At the harmonic transition-state theory on r2SCAN+rVV10//rev-vdW-DF2 level, the bond-breaking step N2O* → NO* + nitrogen adatom on iridium (111) with a preadsorbed PF3 density of 2.9 nm⁻² (periodic surface cell of 1.03 square nanometres) (remark: the same calculation in rev-vdW-DF2 missed its lab check on clean surfaces' barriers; the barrier may be too high, as the path starts above the reactants' lowest state; the saddle has no imaginary mode on a rigid slab; an earlier saddle may be higher) shows a log10 of the forward rate constant in s⁻¹ (200 °C) of 7.3, a log10 of the forward rate constant in s⁻¹ (300 °C) of 8.3, a log10 of the forward rate constant in s⁻¹ (400 °C) of 9.0, a log10 of the backward rate constant in s⁻¹ (300 °C, per site at unit coverages) of -1.9 and a log10 of the reaction probability per collision from the gas (300 °C, if the layer doesn't block it) of -1.0.
At the harmonic transition-state theory on r2SCAN+rVV10//rev-vdW-DF2 level, the reaction Ru(Me-amd)2(CO)2* + O* → Ru(CH3NC(CH3)NCH2)(Me-amd)(CO)2* + OH* on Ru(0001) precovered with 5.0 O per nm² (1.59 nm² cell, Me-amd: N,N'-dimethylacetamidinate) (remark: the same calculation in rev-vdW-DF2 missed its lab check on clean surfaces' barriers; may be too fast, as any rise to the separated fragments isn't counted) shows a log10 of the forward rate constant in s⁻¹ (200 °C, per site at unit coverages) of -2.4, a log10 of the forward rate constant in s⁻¹ (300 °C, per site at unit coverages) of 0.2 and a log10 of the forward rate constant in s⁻¹ (400 °C, per site at unit coverages) of 2.0.
According to harmonic transition-state theory on optB88-vdW//rev-vdW-DF2, the reaction Hf(CH3)2Cp2* → Hf(CH3)Cp2* + CH3* on Hf/N-terminated HfN(100) (remark: the same calculation in rev-vdW-DF2 missed its lab check on barriers; an adsorbed state has a lower form, perhaps behind a barrier) has a log10 of the forward rate constant in s⁻¹ (200 °C) of 5.3, a log10 of the forward rate constant in s⁻¹ (300 °C) of 6.4 and a log10 of the forward rate constant in s⁻¹ (400 °C) of 7.2.
According to harmonic transition-state theory on r2SCAN+rVV10//rev-vdW-DF2, the reaction Ni(Cp)* → Ni* + (Cp)* on Al-terminated NiAl(100) (remark: the same calculation in rev-vdW-DF2 missed its lab check on barriers; a much lower path may exist; the saddle is mainly another motion than the bond's breaking) has a log10 of the forward rate constant in s⁻¹ (200 °C) of -0.7, a log10 of the forward rate constant in s⁻¹ (300 °C) of 1.6, a log10 of the forward rate constant in s⁻¹ (400 °C) of 3.2 and a log10 of the backward rate constant in s⁻¹ (300 °C, per site at unit coverages) of 4.7.
At the harmonic transition-state theory on r2SCAN+rVV10//rev-vdW-DF2 level, Al(CH3)I* dissociating to Al(CH3)* + I* on Al/Cu-terminated η2-CuAl(001) (b < c < a) (remark: the same calculation in rev-vdW-DF2 missed its lab check on barriers; the saddle has no imaginary mode on a rigid slab) shows a log10 of the forward rate constant in s⁻¹ (200 °C) of 9.9, a log10 of the forward rate constant in s⁻¹ (300 °C) of 10.3, a log10 of the forward rate constant in s⁻¹ (400 °C) of 10.7 and a log10 of the backward rate constant in s⁻¹ (300 °C, per site at unit coverages) of 10.7.
According to harmonic transition-state theory on optB88-vdW//rev-vdW-DF2, the reaction Al(N(CH3)2)3* → Al(N(CH3)2)2* + N(CH3)2* on Al/Sc-terminated Al3Sc(111) precovered with 3.4 N(CH3)2 per nm² (2.03 nm² cell) (remark: the same calculation in rev-vdW-DF2 missed its lab check on clean surfaces' barriers; the layer rearranges into a higher form than its reference, and a lower one may exist; may be too fast, as any rise to the separated fragments isn't counted) has a log10 of the forward rate constant in s⁻¹ (200 °C) of 3.5, a log10 of the forward rate constant in s⁻¹ (300 °C) of 4.6 and a log10 of the forward rate constant in s⁻¹ (400 °C) of 5.3.
According to harmonic transition-state theory on r2SCAN+rVV10//rev-vdW-DF2, the reaction Ni(iPr-dad)2* → Ni(iPr-dad)* + iPr-dad* on Ni/Si-terminated NiSi(111) precovered with 3.9 CH3 per nm² (1.54 nm² cell, iPr-dad: 1,4-diisopropyl-1,4-diazabutadiene) (remark: the same calculation in rev-vdW-DF2 missed its lab check on clean surfaces' barriers; DFT didn't follow the whole path; may be too fast, as any rise to the separated fragments isn't counted) has a log10 of the forward rate constant in s⁻¹ (200 °C) of -3.3, a log10 of the forward rate constant in s⁻¹ (300 °C) of -0.6, a log10 of the forward rate constant in s⁻¹ (400 °C) of 1.2 and a log10 of the reaction probability per collision from the gas (300 °C, if the layer doesn't block it) of -11.8.
According to harmonic transition-state theory on r2SCAN+rVV10//rev-vdW-DF2, dmap* + CH3CH2OH* → Hdmap* + CH3CH2O* on Ni(111) (Hdmap: 1-dimethylamino-2-propanol, dmap: 1-dimethylamino-2-propoxide) (remark: the same calculation in rev-vdW-DF2 missed its lab check on barriers; the saddle has no imaginary mode on a rigid slab) has a log10 of the forward rate constant in s⁻¹ (200 °C, per site at unit coverages) of 7.7, a log10 of the forward rate constant in s⁻¹ (300 °C, per site at unit coverages) of 8.4, a log10 of the forward rate constant in s⁻¹ (400 °C, per site at unit coverages) of 8.9 and a log10 of the backward rate constant in s⁻¹ (300 °C, per site at unit coverages) of 11.2.